With HSE06, we obtain for a neutral Zn vacancy (site 1 of 4) in Hg2Zn4S3Se3 (space group P1) (24-atom cell, from the pure elements) (remark: doubtful: it includes the strain energy of another functional's geometry) a defect formation energy of 4.40 eV.
With vdW-DF-C09, we obtain for a neutral nickel vacancy (next to 8 Co, 2 Cu and 2 Ni) in Co6Ni3Cu (space group #38) (30-atom host supercell, chemical potentials taken from the elemental phases) (remark: doubtful: it includes the strain energy of another functional's geometry) a defect formation energy of 2.15 eV.